| compound | system | functional | remark | attractive interaction energy with a neighbouring Ir vacancy (negative if repulsive) [eV] |
|---|---|---|---|---|
| In at an Ir site in a-Ir45Ta55 | mean over sites | r2SCAN meta-GGA | not checked against measurements; a learned potential made the glass; only 2 sites gave a value; sites were chosen for an easy hop of the host's atom | -0.03 |